Task: estimate the r2SCAN+rVV10 result for the reaction O-H* + Y(MeCp)3 → O-Y(MeCp)2* + MeCpH (first ligand exchange) on hydroxylated (101) surface of α-cristobalite SiO2, 4.9 OH nm⁻², all single silanols (surface cell area 1.63 nm²).
Answer: H-C distance at the transition state (a bond that the reaction forms) 1.36 Å, Y-O distance at the transition state (a bond that the reaction forms) 2.30 Å, O-H distance at the transition state (a bond that the reaction breaks) 1.28 Å, Y-C distance at the transition state (a bond that the reaction breaks, shortest of 5) 2.75 Å, Y-C distance at the transition state (a bond that the reaction breaks, longest of 5) 3.06 Å and lower bound on the transition state's imaginary frequency 1109 cm-1